Simulation summary

| Formula | Case | Method | Remark | TS Cl···Si distance (bond cleavage) [Å] | Imaginary frequency of the transition state (magnitude, rigid slab) [cm⁻¹] | Bader charge on the adsorbate in the transition state (net) [e] | Zero-point energy correction to the forward activation energy [eV] |
|---|---|---|---|---|---|---|---|
| the reaction SiH2Cl2* → SiH2Cl* + Cl* on Ni-terminated δ-Ni2Si(100) (axes b < a < c) precovered with 2.9 CH2CHCH2 per nm² | 1.05 nm² cell | rev-vdW-DF2 | the layer rearranges into a higher form than its reference, and a lower one may exist | 3.08 | 116 | -0.35 | -0.03 |